First-principles data

We ran HSE06 on interstitial H in amorphous In-W-O with an In/W atomic ratio of 14/1 (remark: a learned potential made the glass; not checked against measurements; the RPA puts such levels lower in energy; single trapped electrons weren't searched, and may be lower in hybrids; some of its traps are shallow in r2SCAN, and may ionise in a larger cell) and found that its sample-to-sample standard deviation of the +1/-1 charge-state transition level, between the ground-state sites of each charge is 0.16 eV.